Computed values

At the DFT (LDA) level, a (1 0 0)-oriented surface of Pb4Se3Te (Imm2, No. 44) (6.2 Å film) shows an IP of 4.67 eV.